Calculations on antipolar orthorhombic ZrO2 (Pbca) with Al substituting 12.5% of cation sites and 3.12% compensating O-site vacancies, dopants ordered plane by plane into adjacent cation planes perpendicular to the polar phase's b axis (relaxed lattice, Zr28Al4O62 simulation cell) with r²SCAN (remark: not checked against measurements) yield a shortest lattice parameter of the pseudocubic cell of 4.985 Å, an intermediate pseudocubic lattice parameter of 5.066 Å and a long-axis lattice parameter of the pseudocubic cell of 5.234 Å.
With r²SCAN, we obtain for antipolar Pbca ZrO2 co-doped with 3.12% Y on the cation sublattice and 1.56% H on the anion sublattice (fully relaxed, single Zr31YO63H SQS) (remark: not checked against measurements) a shortest lattice parameter of the pseudocubic cell of 5.052 Å, an intermediate pseudocubic lattice parameter of 5.108 Å and a long-axis lattice parameter of the pseudocubic cell of 5.273 Å.
Calculations on barium and tantalum co-doped Hf0.5Zr0.5O2, monoclinic P21/c polymorph, 3.12% and 6.25% of cation sites respectively (fully relaxed, single Zr15Hf14Ta2BaO64 SQS) with r²SCAN (remark: not checked against measurements) yield a shortest lattice parameter of the pseudocubic cell of 5.149 Å, an intermediate pseudocubic lattice parameter of 5.220 Å and a long-axis lattice parameter of the pseudocubic cell of 5.314 Å.
Calculations on t-ZrO2:Nd (P42/nmc) with 6.25% Nd on the cation sublattice and 1.56% charge-compensating V_O on the O sublattice (coherent with the (111) plane of the polar phase at +2% biaxial strain, in its own most stable orientation, one SQS supercell (Zr30Nd2O63)) with PBEsol (remark: not checked against measurements; the tetragonal cell is distorted, and is tetragonal only on average) yield a shortest lattice parameter of the pseudocubic cell of 5.132 Å, an intermediate pseudocubic lattice parameter of 5.133 Å and a long-axis lattice parameter of the pseudocubic cell of 5.253 Å.
Calculations on t-Hf0.25Zr0.75O2:Ga (P42/nmc) with 6.25% Ga on the cation sublattice and 1.56% charge-compensating V_O on the O sublattice (fully relaxed, single Zr23Hf7Ga2O63 SQS) with PBEsol (remark: not checked against measurements) yield a shortest lattice parameter of the pseudocubic cell of 5.053 Å, an intermediate pseudocubic lattice parameter of 5.055 Å and a long-axis lattice parameter of the pseudocubic cell of 5.167 Å.
With LDA, we obtain for vacancy-compensated N-doped tetragonal Hf0.5Zr0.5O2 (P42/nmc), with N on 3.12% of anion sites and vacancies on 1.56% of O sites (coherent with the (111) plane of the polar phase at +2% biaxial strain, in its own most stable orientation, one SQS supercell (Hf16Zr16O61N2)) (remark: not checked against measurements; the tetragonal cell is distorted, and is tetragonal only on average) a shortest lattice parameter of the pseudocubic cell of 5.057 Å, an intermediate pseudocubic lattice parameter of 5.073 Å and a long-axis lattice parameter of the pseudocubic cell of 5.136 Å.
With LDA, we obtain for Hf0.5Zr0.5O2 (polar orthorhombic Pca2₁) doped with Sr on 6.25% of the cation sublattice and charge-balanced by vacancies on 3.12% of O sites (coherent with the (001) plane of the polar phase at +2% biaxial strain, in its own most stable orientation, one SQS supercell (Hf15Zr15Sr2O62)) (remark: not checked against measurements) a shortest lattice parameter of the pseudocubic cell of 4.946 Å, an intermediate pseudocubic lattice parameter of 5.102 Å and a long-axis lattice parameter of the pseudocubic cell of 5.324 Å.
With r2SCAN+rVV10, we obtain for Hf0.5Zr0.5O2 (polar orthorhombic Pca2₁) doped with Ca on 6.25% of the cation sublattice and charge-balanced by vacancies on 3.12% of O sites (coherent with the (111) plane of the polar phase at 0% biaxial strain, in its own most stable orientation, one SQS supercell (Hf15Zr15Ca2O62)) (remark: not checked against measurements) a shortest lattice parameter of the pseudocubic cell of 5.048 Å, an intermediate pseudocubic lattice parameter of 5.107 Å and a long-axis lattice parameter of the pseudocubic cell of 5.252 Å.
Calculations on Al/W-codoped Hf0.5Zr0.5O2 in the antipolar Pbca phase, 12.5 cation% Al and 6.25 cation% W (fully relaxed, single Hf13Zr13Al4W2O64 SQS) with LDA (remark: not checked against measurements) yield a shortest lattice parameter of the pseudocubic cell of 4.918 Å, an intermediate pseudocubic lattice parameter of 4.971 Å and a long-axis lattice parameter of the pseudocubic cell of 5.141 Å.
Calculations on antipolar orthorhombic (Pbca) HfO2 with Gd on 12.5% of the cation sites and compensating vacancies on 3.12% of the O sites (clamped to the polar phase's (001) plane at 0% biaxial strain, in its own lowest orientation, one quasi-random Hf28Gd4O62 cell) with LDA (remark: not checked against measurements) yield a shortest lattice parameter of the pseudocubic cell of 5.024 Å, an intermediate pseudocubic lattice parameter of 5.066 Å and a long-axis lattice parameter of the pseudocubic cell of 5.198 Å.
With PBEsol, we obtain for yttrium and molybdenum co-doped Hf0.5Zr0.5O2, monoclinic P21/c polymorph, 12.5% and 6.25% of cation sites respectively (fully relaxed, single Hf13Zr13Y4Mo2O64 SQS) (remark: not checked against measurements) a shortest lattice parameter of the pseudocubic cell of 5.139 Å, an intermediate pseudocubic lattice parameter of 5.217 Å and a long-axis lattice parameter of the pseudocubic cell of 5.292 Å.
With PBEsol, we obtain for t-Hf0.75Zr0.25O2:Ba (P42/nmc) with 6.25% Ba on the cation sublattice and 3.12% charge-compensating V_O on the O sublattice (fully relaxed, single Hf23Zr7Ba2O62 SQS) (remark: not checked against measurements; the tetragonal cell is distorted, and is tetragonal only on average) a shortest lattice parameter of the pseudocubic cell of 5.102 Å, an intermediate pseudocubic lattice parameter of 5.121 Å and a long-axis lattice parameter of the pseudocubic cell of 5.190 Å.